DFT results

HfMgSc in No. 129 / r2SCAN meta-GGA / reflectance at a wavelength of 450 nm: 49 % / reflectance at a wavelength of 550 nm: 61 % / reflectance at a wavelength of 633 nm: 64 % / reflectance at a wavelength of 650 nm: 64 %
Al₂Ir₂Ca in No. 127 / r2SCAN meta-GGA / reflectance at a wavelength of 450 nm: 45 % / reflectance at a wavelength of 550 nm: 54 % / reflectance at a wavelength of 633 nm: 52 % / reflectance at a wavelength of 650 nm: 52 %
Pt₅Pd₅Ba₂ in No. 47 / r2SCAN meta-GGA / reflectance at a wavelength of 450 nm: 60 % / reflectance at a wavelength of 550 nm: 59 % / reflectance at a wavelength of 633 nm: 60 % / reflectance at a wavelength of 650 nm: 61 %
Y6As2P3Se in C2/m / r2SCAN meta-GGA / reflectance at a wavelength of 450 nm: 34 % / reflectance at a wavelength of 550 nm: 33 % / reflectance at a wavelength of 633 nm: 33 % / reflectance at a wavelength of 650 nm: 33 %
Sc2AuAl2 in P4/mbm / r2SCAN meta-GGA / reflectance at a wavelength of 450 nm: 51 % / reflectance at a wavelength of 550 nm: 49 % / reflectance at a wavelength of 633 nm: 47 % / reflectance at a wavelength of 650 nm: 48 %
Mg2Cu3P in P63/mmc / r2SCAN meta-GGA / reflectance at a wavelength of 450 nm: 53 % / reflectance at a wavelength of 550 nm: 54 % / reflectance at a wavelength of 633 nm: 50 % / reflectance at a wavelength of 650 nm: 50 %
WMo2Cr in P4/mmm / r2SCAN meta-GGA / reflectance at a wavelength of 450 nm: 58 % / reflectance at a wavelength of 550 nm: 60 % / reflectance at a wavelength of 633 nm: 58 % / reflectance at a wavelength of 650 nm: 58 %
Sn₂AuPdLa in No. 119 / r2SCAN meta-GGA / reflectance at a wavelength of 450 nm: 43 % / reflectance at a wavelength of 550 nm: 49 % / reflectance at a wavelength of 633 nm: 51 % / reflectance at a wavelength of 650 nm: 51 %